According to DFT (PBEsol), SrLaPSe (R3m, rhombohedral) ((0001)-plane biaxial strain: +1.6%) has a calculated smallest direct gap of 1.149 eV.

According to r2SCAN meta-GGA, GaBAsSb (Cc) has a V/N of 20 A^3/atom.

At the optB88-vdW level, Ba4PbO5 (I4, tetragonal) ((001)-plane biaxial strain: +3%) shows a calculated bandgap of 2.5 eV.

At the WC level, ordered Mg0.25Cd0.25Zn0.5 (I4/mmm, tetragonal) (fixed MgAuZn2 cell) shows a calculated bandgap of 0.0 eV.

At the HSE06 hybrid DFT level, LiAu2Si (Fm-3m, cubic) shows a K_0 of 103 GPa.

According to DFT (PBEsol), RbKBaSrCl6 (R3, rhombohedral) has a V/N of 35 A^3/atom.

According to DFT (PBEsol), Ir2AlGa (Fm-3m) has a DOS near E_F (about ±0.2 eV) of 0.423 states/eV per atom, an avg. Fermi velocity v_F of 3.627 10⁵ m/s, a Drude ħω_p (rms average over x, y and z) of 4.670 eV and a direction-averaged ρλ of 19.36 10⁻¹⁶ Ω m².

According to PET-OMat-S+D3(BJ) (machine-learned potential), TaMnCoAl (F-43m, cubic) has a longitudinal wave speed c_L in a polycrystal of 6.194 km s⁻¹, a S-wave velocity of the polycrystalline material of 3.598 km s⁻¹ and a Θ_D (elastic) of 509.4 K.

According to PET-MAD-S 1.6 (machine-learned potential), Cs2Y2MgCdSe6 (Amm2) has a V/N of 32 A^3/atom.

According to HSE06 hybrid DFT, H4NF-I (at 12 GPa) has a volume strain ε_V of -28.20 %.

At the rev-vdW-DF2 level, LiScNiSi (F-43m, cubic) ((001)-plane biaxial strain: +2.4%) shows a lowest zone-center optical phonon frequency (negative if imaginary) of 192.7 cm^-1.

At the DFT-LDA level, ZrTiZnIn (P4mm, tetragonal) shows a V/N of 17 A^3/atom.

According to HSE06 hybrid DFT, γ-molybdenum monocarbide ((0001)-plane biaxial strain: +2%) has a V/N of 10 A^3/atom.

According to HSE06 hybrid DFT, ScRhPt2 (P4/mmm, tetragonal) (remark: doubtful: it includes the strain energy of another functional's geometry) has an E_f of -1.1 eV per atom.

According to PET-OMat-S (machine-learned potential), LaRhNiGa2 (I-4m2) has a lowest zone-center optical phonon frequency (negative if imaginary) of 92.31 cm^-1.

According to r2SCAN+SOC, ScNbMn2 (P4/mmm, tetragonal) has a net spin moment of 1.2 μ_B/atom.

According to r2SCAN+D3(BJ)-ATM, ordered Mg0.5Zn0.5Te (Pmc2_1, orthorhombic) ((100)-plane biaxial strain: +1.2%) has an average high-frequency dielectric constant of 6.173 and an orientationally averaged refractive index in the long-wavelength limit of 2.485.

According to vdW-DF-cx, Ca2Pd4SiGeSb2 (Amm2) (on the lattice of Ca2Pd4SiGeAs2) has a DOS near E_F (about ±0.2 eV) of 0.409 states/eV per atom.

At the r2SCAN meta-GGA level, Hf2W3Mn (R-3m, rhombohedral) shows a V/N of 17 A^3/atom.

At the DFT (PBEsol) level, Gd3GaO (Pm-3m, cubic) (remark: not the ground state) shows a K_0 of 87 GPa.

At the evGW0@r2SCAN level, CdScAlSe3Te (P1, triclinic) shows a calculated smallest direct gap of 3.394 eV.

At the DFT-LDA level, YPSe4 (P-1, triclinic) shows an effective mass of electrons of 0.72 m_0.

At the optPBE-vdW level, KAuGe2 (P4/mmm, tetragonal) (remark: doubtful: the gap is so narrow that the bands may be inverted) shows an effective mass of electrons of 0.44 m_0.

At the HSE06 hybrid DFT level, Ba2TaO4 (I4/mmm) (at 6 GPa) (remark: without LO-TO splitting) shows a maximum zone-center phonon frequency (no LO-TO splitting) of 596 cm^-1.